tetragonal CaGdPt2 (space group No. 123) was studied in r2SCAN, where its electronic DOS at the Fermi energy equals 0.38 per eV per atom. hexagonal GaGeN2V4 (space group No. 187) was studied in r2SCAN, where its electronic DOS at the Fermi energy equals 0.51 per eV per atom. monoclinic InTe4Tl2U (space group No. 10) was studied in r2SCAN+rVV10, where its electronic DOS at the Fermi energy equals 0.28 per eV per atom. tetragonal As4La2Zn (space group No. 119) was studied in r2SCAN, where its electronic DOS at the Fermi energy equals 0.30 per eV per atom.